Computed values

* hydroxylated monoclinic HfO2(-111), with 2.3 terminal OH and 2.3 bridging OH per nm², Hf atom (in C4H13HfN2; bonded to H and 2 N, and to 2 O of the surface) of the adsorbed product of the step O-Hf(NMe2)3* → O-HfH(NMe2)2* + MeN=CH2 (earlier: Hf(NMe2)4 binds at O-H and loses NMe2 as HNMe2), coverage 0.76 per nm²: r2SCAN+rVV10 (remark: the product may have lower forms) bond length Hf-H 1.95 Å, shortest bond length Hf-N 2.05 Å, longest bond length Hf-N 2.16 Å, shortest bond length Hf-O (to the surface) 1.90 Å, longest bond length Hf-O (to the surface) 2.14 Å, height above the adsorbate-free surface's top heavy atom 0.7 Å
* low-cristobalite SiO₂ (101) facet terminated by single silanols at 4.9/nm², Hf atom (in C7H12HfN; bonded to H, N and 5 C, and to O of the surface) of the adsorbed product of the step O-Hf(C5H5)(NMe2)2* + H2 → O-HfH(C5H5)(NMe2)* + HNMe2 (earlier: HfCp(NMe2)3 binds at O-H and loses NMe2 as HNMe2), θ = 0.61 nm⁻²: r2SCAN+rVV10 (remark: the product may have lower forms) bond length Hf-H 1.83 Å, bond length Hf-N 2.06 Å, shortest bond length Hf-C 2.47 Å, longest bond length Hf-C 2.52 Å, bond length Hf-O (to the surface) 1.94 Å, height above the adsorbate-free surface's top heavy atom 1.5 Å
* Si₀.₅Ge₀.₅(100)-(2×1):H with one H per dimer atom, Hf atom (bonded to H and 4 Br) of intact adsorbed HfBr4, θ = 0.82 nm⁻²: r2SCAN+rVV10 (remark: one random arrangement of the alloy) bond length Hf-H 2.27 Å, shortest bond length Hf-Br 2.45 Å, longest bond length Hf-Br 2.47 Å, height above the adsorbate-free surface's top heavy atom 3.5 Å